DFT results

Within LAK, cubic BH<sub>4</sub>Rb [#216] is found to have a G (polycrystalline average) of 9.60 GPa, an orientation-averaged Young's modulus of 24.3 GPa, a Poisson's ratio (polycrystalline average) of 0.267, a stiffness matrix element C11 of 42.3 GPa, a stiffness matrix element C12 of 5.0 GPa and a stiffness matrix element C13 of 5.0 GPa. orthorhombic Bi<sub>2</sub>Ga<sub>4</sub>O<sub>9</sub> [#55] was studied in optB88-vdW, where its G (polycrystalline average) equals 51.0 GPa, its orientation-averaged Young's modulus equals 129 GPa, its Poisson's ratio (polycrystalline average) equals 0.267, its stiffness matrix element C11 equals 123 GPa, its stiffness matrix element C12 equals 70.0 GPa and its stiffness matrix element C13 equals 54.8 GPa. Within LDA, cubic KNbO<sub>3</sub> is found to have a G (polycrystalline average) of 125 GPa, an orientation-averaged Young's modulus of 312 GPa, a Poisson's ratio (polycrystalline average) of 0.246, a stiffness matrix element C11 of 454 GPa, a stiffness matrix element C12 of 81.2 GPa and a stiffness matrix element C13 of 81.2 GPa. Measurements on KNbO3 (Pm-3m) find a C11 of 255 GPa (cubic perovskite) and a C12 of 80 GPa (cubic perovskite). Within r2SCAN0, tetragonal BaFeO<sub>10</sub>Si<sub>4</sub> [#130] is found to have a G (polycrystalline average) of 30.9 GPa, an orientation-averaged Young's modulus of 83.5 GPa, a Poisson's ratio (polycrystalline average) of 0.351, a stiffness matrix element C11 of 179 GPa, a stiffness matrix element C12 of 99.8 GPa and a stiffness matrix element C13 of 61.8 GPa. Within revTPSS, rhombohedral Ca<sub>2</sub>N [#166] is found to have a G (polycrystalline average) of 15.9 GPa, an orientation-averaged Young's modulus of 41.5 GPa, a Poisson's ratio (polycrystalline average) of 0.304, a stiffness matrix element C11 of 104 GPa, a stiffness matrix element C12 of 27.9 GPa and a stiffness matrix element C13 of 5.6 GPa. Within vdW-DF2, cubic Ca<sub>3</sub>Fe<sub>2</sub>O<sub>12</sub>Si<sub>3</sub> [#230] is found to have a G (polycrystalline average) of 73.5 GPa, an orientation-averaged Young's modulus of 186 GPa, a Poisson's ratio (polycrystalline average) of 0.263, a stiffness matrix element C11 of 236 GPa, a stiffness matrix element C12 of 78.7 GPa and a stiffness matrix element C13 of 78.7 GPa. Measurements on Ca3Fe2O12Si3 (Ia-3d) find a shear modulus of 90 GPa (andradite, garnet, single crystal, 298 K, 96 mol% andradite), a C11 of 289 GPa (andradite, garnet, single crystal, 298 K, 96 mol% andradite) and a C12 of 92 GPa (andradite, garnet, single crystal, 298 K, 96 mol% andradite). hcp Tc [#194] was studied in B3LYP, where its G (polycrystalline average) equals 119 GPa, its orientation-averaged Young's modulus equals 317 GPa, its Poisson's ratio (polycrystalline average) equals 0.327, its stiffness matrix element C11 equals 493 GPa, its stiffness matrix element C12 equals 230 GPa and its stiffness matrix element C13 equals 180 GPa. In experiments on it, the shear modulus is 123 GPa (hcp, polycrystal, 298 K), the Young's modulus is 322 GPa (hcp) and the Poisson's ratio is 0.31 (hcp). scheelite-type BaMoO<sub>4</sub> was studied in BEEF-vdW, where its G (polycrystalline average) equals 22.9 GPa, its orientation-averaged Young's modulus equals 59.8 GPa, its Poisson's ratio (polycrystalline average) equals 0.304, its stiffness matrix element C11 equals 83.4 GPa, its stiffness matrix element C12 equals 42.1 GPa and its stiffness matrix element C13 equals 34.5 GPa.